rev-vdW-DF2 predicts that the surface reaction CH2C(O)CHC(C)O* + O* ⟶ CHC(O)CHC(C)O* + OH* on the Mo(111) slab (remark: not checked against measurements) has a reaction energy (each species adsorbed separately) of 0.74 eV.
r²SCAN+rVV10//rev-vdW-DF2 predicts that the elementary step C2* → 2C* on the (10-11) facet of Ru (remark: not checked against measurements) has a reaction energy (each species adsorbed separately) of -1.73 eV.
HSE06-D3(BJ)//r²SCAN+rVV10 predicts that the reaction La-O-H* + Hf(NMe2)4 → La-O-Hf(NMe2)3* + HNMe2 (next cycle's ligand exchange; following O-H* + LaCp3 → O-La(C5H5)2* + CpH and then O-La(C5H5)2* + H2O → O-La(C5H5)(OH)* + CpH and then O-La(C5H5)(OH)* + H2O → O-La(OH)2* + CpH; the grafted La is bonded to two O and two OH of the surface) on SiO2(101) surface (α-cristobalite) bearing 4.9 OH/nm² as single silanols (surface cell area 1.63 nm²) (remark: not checked against measurements) has a reaction energy (from the separated reactants to the separated products) of -1.80 eV, a reaction energy (from the separated reactants to the adsorbed products, before desorption) of -2.94 eV and a desorption energy of the gaseous product of 1.14 eV.
r²SCAN+rVV10 gives the reaction MoCl5 → MoCl5* (between the inhibitors) at a full inhibitor layer of methanethiol (bound by MeSH → CH3S* + ½ H2; 6.2 per nm²), less one molecule per cell, on bare (100) face of TiN (1.78 nm² surface unit cell) (remark: not checked against measurements) a reaction energy (from the separated reactants to the adsorbed products) of -2.56 eV.